Calculated properties

With r²SCAN, we obtain for Co₂Mn₅ in R3̄m, No. 166 a ΔEf of -0.1 eV atom⁻¹.